DFT (PBEsol) predicts that a trigonal C2GaV(11-20) slab (P3m1) (film thickness 8.4 Å) has a mean distance to the closest neighbouring atom of 1.869 Å, a height difference between the highest and lowest nuclei in the film of 7.390 Å and a minimum distance between any two atoms of 1.403 Å. DFT (PBE) predicts that an AlSb(110) slab (film thickness 6.5 Å) has an E_vac − E_CBM of 4.8 eV. As measured, it has an electron affinity of 3.65 eV (single crystal, (110) face, photoelectric threshold minus gap).